Computed values

Q: What does DFT (PBEsol) give for V2Pt3 (I4/mmm)?
A: The volume is 14 Å³ per atom.

Q: What does r2SCAN+rVV10 give for Hf2ZrNi2Pd2As4 (Fmm2)?
A: The formation energy is -0.8 eV per atom.

Task: estimate the hybrid DFT (HSE06) result for a substitutional tin impurity at the cobalt site (site 2 of 2) in C14 Laves phase TaCo2 (1 in every 24 substituted).
Answer: density of states within about 0.4 eV of the Fermi level 0.436 states/eV per atom, spin polarisation near the Fermi level 25.10 %, net spin moment of the cell 49.17 μB and largest spin moment on one atom 2.201 μB

Q: What does DFT (PBEsol) give for a substitutional zinc impurity at the cadmium site (next to 1 Se and 3 Te) in ordered CdSe0.5Te0.5 (P3m1) (1 in every 16 substituted)?
A: The theoretical widest gap near the Fermi level is 0.209 eV and the theoretical gap between filled and empty levels is 0.209 eV.